Simulation summary

| Crystal | System | Method | Remark | Segregation energy relative to the slab center (negative = favorable) [eV per Ti] |
|---|---|---|---|---|
| freestanding ZrO₂ membrane with (010) faces and 6 cation layers, derived from the polar oIII polymorph (Pca2_1) | P along c, 2×1 supercell, clean faces, 1 Ti_Zr per 54 Å² cell, dopants in the subsurface cation layer | r2SCAN+rVV10 | this method missed its lab check | -0.324 |